Computed values

formula & case & functional & remark & result \\
\hline
symmetric tilt boundary on the (22$\bar{4}$3) plane of hcp osmium, rotation axis [1$\bar{1}$00] & - & PBEsol + Landauer transport & the same calculation in r2SCAN missed its lab check & specific resistance (resistance × area) 0.821 fΩ m²; average electron reflection coefficient 52.3 %; Landauer conductance per unit area 0.6368 ×10¹⁵ S/m² \\
(107)/[010] STGB in C11b MoSi$_{2}$ & - & PBEsol + Landauer transport & the same calculation in r2SCAN missed its lab check on pure metals' clean boundaries; sensitive to the cell, as the crystal has few channels & specific resistance (resistance × area) 9.01 fΩ m²; average electron reflection coefficient 57.7 %; Landauer conductance per unit area 0.06407 ×10¹⁵ S/m² \\
Σ41 (540)[001] symmetric tilt grain boundary in bcc W & - & r²SCAN + Landauer transport & this method missed its lab check & specific resistance (resistance × area) 0.884 fΩ m²; average electron reflection coefficient 41.8 %; Landauer conductance per unit area 0.4734 ×10¹⁵ S/m² \\
I2 stacking fault on (0 0 0 1) with displacement vector 1/3[1 0 -1 0] in hcp Ru & - & PBEsol + Landauer transport & the same calculation in r2SCAN missed its lab check & specific resistance (resistance × area) 0.234 fΩ m²; average electron reflection coefficient 28.0 %; Landauer conductance per unit area 1.200 ×10¹⁵ S/m² \\
Ti-terminated rock-salt TiN(111) / C11b MoSi2(110) junction & stacking from bottom to top, 7:3 coincidence cell, strain ≤ 0.6%, close-packed rows rotated by 19° from one crystal to the next & LAK + Landauer transport & the same calculation in r2SCAN missed its lab check on sharp joins of pure metals; an idealized interface; sensitive to the cell, as the crystal has few channels & specific resistance (resistance × area) 10.4 fΩ m²; average electron reflection probability R from the lower TiN side 95.1 %; average electron reflection probability on incidence from the upper MoSi$_{2}$ 38.3 %; Landauer conductance per unit area 0.06423 ×10¹⁵ S/m² \\
Σ7 (321)[-111] symmetric tilt grain boundary in CsCl-type RhAl & - & PBEsol + Landauer transport & the same calculation in r2SCAN missed its lab check on pure metals' clean boundaries & specific resistance (resistance × area) 3.09 fΩ m²; average electron reflection coefficient 57.2 %; Landauer conductance per unit area 0.1854 ×10¹⁵ S/m² \\
CsCl-type NiAl(110) / 4 atomic planes of bcc W(110) / CsCl-type NiAl(110) junction & written from the bottom layer up, lattice-matched with 4:6:4 surface cells, strains up to 2.9%, close-packed rows misoriented by 16° at the lower interface and 16° at the upper & r²SCAN + Landauer transport & this method missed its lab check on sharp joins of pure metals; an idealized interface & specific resistance (resistance × area) 2.55 fΩ m²; average electron reflection coefficient 72.7 %; Landauer conductance per unit area 0.2846 ×10¹⁵ S/m² \\
Σ3 (112)[1-10] symmetric tilt grain boundary in fcc Au & - & LAK + Landauer transport & the same calculation in r2SCAN missed its lab check & specific resistance (resistance × area) 0.186 fΩ m²; average electron reflection coefficient 13.9 %; Landauer conductance per unit area 0.7462 ×10¹⁵ S/m² \\